First-principles data

homogeneous gas-phase protolytic reaction between Ta(NH₂)₂Br₃ and NH₃ producing Ta(NH₂)₃Br₂ and HBr by PW6B95-D3(BJ)//ωB97X-D3(BJ) (remark: the same calculation in ωB97M-V missed its lab check on transition metals' reaction enthalpies) => reaction enthalpy at 298 K 56.5 kJ/mol
initially bare rutile SnO2(110), after adsorbing 3.1 H per nm², 1.29 nm² cell by r²SCAN+rVV10 (remark: a rebuilt layer, which a real surface needn't reach; electrons probably enter the slab's conduction band, so it's sensitive to the cell and method; from a provisional projection; sensitive to the slab's thickness) => mean ICOHP of the intact back bonds to Sn before the modification (surface O bonded to 1 H of the added atoms) -5.63 eV, mean ICOHP of the intact back bonds to Sn after the modification (surface O bonded to 1 H of the added atoms) -3.86 eV
hydrogen interstitial (H_i) in a-Al-Sn-Zn-O with Al:Sn:Zn = 1:2:4, charge: -1, H–Sn bond: 1.80 Å, H–Zn bond: 2.07 Å, nearest O to H: 2.31 Å by DFT (r2SCAN) (remark: a learned potential made the glass; this method's wavenumbers just missed their lab check) => highest harmonic wavenumber of H 1666 cm-1, Bader charge of H -0.47 e
N vacancy close to the Si(001)/Si₃N₄ interface, 2.1 Å from interface 1 on the amorphous Si₃N₄ side, bonded to 3 Si atoms, EF at the valence-band top of Si, relative to molecular N₂ by hybrid DFT (HSE06) (remark: one site in one model; a lower state of another sort isn't counted; not checked against measurements) => formation energy (charge +1) 3.20 eV
a shorted capacitor of polar (Pca21) Hf0.5Zr0.5O2 (111) between Rh(111) electrodes, 6 cation planes thick, ordered alloy, fcc Rh strained to fit the film, abrupt single-domain model, polarization counted from cubic fluorite, with 1 O removed for each outermost cation at its top interface, polarized away from the top interface by r²SCAN+rVV10 (remark: not checked against measurements; includes any change in the interface's reconstruction) => energy change from the stoichiometric interface (relative to O2 at 0 K, uncorrected) 3.73 eV per O removed
polar orthorhombic HfO₂ (space group Pca2₁), nitrogen incorporated on the oxygen sublattice complexed with zirconium incorporated on the hafnium sublattice, charge 0, spin 1/2, on the O site with 3 Hf at a mean 2.10 Å, about C1 symmetry, nucleus: Hf with 6 O at 2.04 to 2.26 Å and 1 N at 2.18 Å, 2.18 Å from the atom with the most spin by hybrid DFT (HSE06) (remark: the electron may be partly the host's own) => net spin on the atom (in its Voronoi cell) -0.006 electrons, net s spin on the atom (in its PAW sphere) -0.001 electrons, net d spin on the atom (in its PAW sphere) -0.008 electrons
OsSi (space group Pm-3m), free-standing 2.91 nm thick (110) film, 14 atomic layers, 300 K, current along [001] by PBEsol + non-self-consistent spin-orbit coupling on rescaled r²SCAN geometries (remark: not checked against measurements) => ballistic conductance per width 16.9 G₀/nm, ballistic conductance per cross-sectional area 0.449 ×10¹⁵ S/m², ratio to the bulk's ballistic conductance per area 1.27, ratio to the bulk's conductivity (at the same constant relaxation time) 0.815
amorphous Ga-Zn oxide (Ga:Zn = 1:1), Ga atom (with a share of the trapped electrons; neighbours O at 1.86, 1.91 and 1.91 Å; nearest metal Zn at 2.57 Å; 1.55 Å from the defect) at an O vacancy (charge 0; the missing O was bonded to 1 Ga and 2 Zn; nearest metals Ga at 1.5 Å, Zn at 1.6 Å, Zn at 1.7 Å, Zn at 3.5 Å and Zn at 3.6 Å) by DFT (r2SCAN) (remark: not checked against measurements; a learned potential made the glass; with the core hole its sign may differ) => initial-state Ga 1s binding-energy shift (relative to its element's mean in the defect-free film) 0.35 eV, initial-state Ga 1s binding-energy shift (relative to the same atom without the defect) 0.45 eV
surface reaction HCOOH(ads) → HCOO(ads) + H(ads) on Mo(110) precovered with 2.3 ethylcyclopentadienyl groups per nm², simulation cell of 1.75 nm² in the surface plane by harmonic transition-state theory on RPBE//rev-vdW-DF2 => log10 of the forward rate constant in s⁻¹ (200 °C) 9.9, log10 of the forward rate constant in s⁻¹ (300 °C) 10.5, log10 of the forward rate constant in s⁻¹ (400 °C) 10.9, log10 of the backward rate constant in s⁻¹ (300 °C, per site at unit coverages) 4.1
N on O's site near the interface of SiO2 on Si3N4, 1.4 Å into the amorphous SiO2 from interface 2, at a site bonded to 2 Si by hybrid DFT (HSE06) (remark: one site in one model; this method missed its lab check; includes rebonding) => vertical level above valence band of amorphous Si3N4 (charge +1 to 0) 4.33 eV, relaxation energy after the vertical transition (charge +1 to 0) 4.11 eV, mass-weighted displacement ΔQ between the charge states (+1/0) 9.7 amu^½ Å
alpha-Al₂O₃, lanthanum incorporated on the aluminum sublattice complexed with yttrium incorporated on the aluminum sublattice, charge -1, spin 1/2, about C1 symmetry, nucleus: Al with 6 O at 1.80 to 1.99 Å, 4.72 Å from the atom with the most spin by DD-PBE0 on HSE06 geometries (remark: the isotropic part lacks core polarization) => isotropic ²⁷Al hyperfine coupling a 47.0 MHz, axial ²⁷Al hyperfine coupling b (A∥ = a + 2b) 1.60 MHz
β-Si3N4(0001) with 6.0 NH2 and 6.0 NH per nm², reaction N-H* + InCp → N-In* + CpH (first ligand exchange), 1.50 nm² cell by r²SCAN+rVV10 => length of the new In-N bond in the product 2.11 Å